aqueous H2O2 with HCl oxidizing the Ge-Ge bond of the germanium model cluster GeH(OH)2-GeH3, nonconcerted oxidation, 3 additional explicit H₂O, 1 M preformed etchant complex | r2SCAN-D4/SMD//B3LYP-D4 (remark: this method missed its lab check; B3LYP-D4 and ωB97M-V disagree, so the saddle may be misplaced; ωB97M-V's barriers for Ge and SiGe are far above those from measured etch rates) | overall free-energy barrier ΔG‡ (25 °C, largest climb from the reactants or any earlier minimum): 73.2 kJ mol⁻¹ | log10 of the Eyring rate constant per bond (s⁻¹) at 25 °C and 1 M preassociated etchant: 0.0
Pca2_1 Hf0.5Zr0.5O2(111) ferroelectric capacitor with Rh(111) electrodes under short-circuit boundary conditions, 6 cation planes thick, ordered alloy, fcc Rh strained to fit the film, abrupt single-domain model, polarization counted from cubic fluorite, with 1/2 O removed and 1/2 F added for each outermost cation at its top interface, polarized toward the top interface, at the interface that the polarization points toward | r2SCAN+rVV10 (remark: not checked against measurements) | areal density of O(film)–Rh(electrode) contacts: 4.4 per nm² | shortest distance from a film oxygen atom to an electrode rhodium atom: 2.00 Å | ⟨d⟩ of O(film)–Rh(electrode) contacts: 2.04 Å | areal density of Hf(film)–Rh(electrode) contacts: 15.5 per nm² | shortest distance from a film hafnium atom to an electrode rhodium atom: 2.77 Å | ⟨d⟩ of Hf(film)–Rh(electrode) contacts: 3.21 Å
Si(111) with a monolayer of hydrogen (one H bound to each top Si), reaction Si-H* + SiH(NMe2)3 → Si-SiH(NMe2)2* + HNMe2 (ligand exchange on a hydrogen-ended surface), lateral cell size 1.15 nm² | RPBE//r2SCAN+rVV10 (remark: not checked against measurements) | adsorption energy prior to reaction (negative values indicate binding): 0.45 eV | overall reaction energy ΔE (isolated reactants → isolated products): 0.77 eV | energy of the adsorbed products relative to the separated reactants, prior to desorption: 0.92 eV | energy required to desorb the gaseous product: -0.15 eV
amorphous In-Ga-Zn oxide (In:Ga:Zn = 3:1:1), O atom (bonded to 2 In and 2 Zn; 2.75 Å from the defect) at interstitial H (charge +1; as a hydroxyl; nearest metals In at 2.5 Å, Ga at 2.6 Å, In at 2.7 Å, In at 2.7 Å and In at 2.7 Å) | LAK on r2SCAN geometries (remark: such values missed their lab check; a learned potential made the glass) | ¹⁷O C_Q: 2.76 MHz